When zinc titanium nitride (ZnTiN₂) (Cc, No. 9) is calculated with HSE06, the computed smallest valence-to-conduction band separation at the same k-point is 3.59 eV. When Ba₂SrAlN₃ (P2₁/m, No. 11) (no spin) is calculated with r2SCAN, the volume per atom is 21.7 Å^3/atom. We ran r2SCAN on Ca₂WAl (Cmcm, No. 63) (remark: the magnetic order is undecided) and found that its net magnetic moment μ is 0.02 μB per atom. When TiGeO₂ (Pmm2, No. 25) is calculated with r2SCAN+U, the ΔH_f is -2.27 eV/atom. When Ni3Fe8TeO18 (P3) is calculated with r2SCAN+U, the volume per atom is 10.3 Å^3/atom. We ran r2SCAN+U on CrV₃O₆ (Ia3̄, No. 206) and found that its bulk modulus K is 216 GPa. When CaRu2O5 (Immm) is calculated with r2SCAN (remark: the magnetic order is undecided), the largest atomic magnetic moment is 0.21 μ_B, the saturation magnetization is 0.00 T, the absolute DOS spin polarization at E_F is 0.00 % and the energy gain of the FM state over the most stable alternative spin configuration is -3 meV per magnetic atom. When CsPtGe (Cmce, No. 64) is calculated with r2SCAN, the ΔH_f is -0.47 eV/atom. When Ca6La4Y2O15 (C2/m) is calculated with r2SCAN, the ΔH_f is -3.44 eV/atom. When InTi₃N₃ (Pmmm, No. 47) is calculated with r2SCAN, the density ρ is 5.98 g/cm3, the decomposition energy (negative if stable) is 21 meV per atom, the cohesive energy per atom is 6.05 eV/atom and the electronic DOS g(E_F) is 0.42 per eV per atom. When Ba₄CaGd₃Y₄O₁₅ (Pm, No. 6) is calculated with r2SCAN, the shear modulus μ is 52 GPa and the Young's modulus is 135 GPa. We ran r2SCAN+rVV10 on Th₂SbTe (Fm3̄m, No. 225) and found that its density ρ is 10.42 g/cm3, its cohesive energy per atom is 5.64 eV/atom and its electronic DOS g(E_F) is 0.60 per eV per atom.